{"compound": "Hf3Nb5C5N3", "space_group": "Amm2", "method": "PET-MAD-S 1.6 (machine-learned potential)", "remark": "doubtful: the cell and its end members may not have kept one structure", "alloy formation enthalpy from the Amm2 parent compounds Hf3Nb5N8 and Hf3Nb5C8 [meV atom⁻¹]": -27.69}
{"compound": "Hf3Nb5C7N", "space_group": "Amm2", "method": "PET-MAD-S 1.6 (machine-learned potential)", "remark": "doubtful: the cell and its end members may not have kept one structure", "alloy formation enthalpy from the Amm2 parent compounds Hf3Nb5N8 and Hf3Nb5C8 [meV atom⁻¹]": -27.16}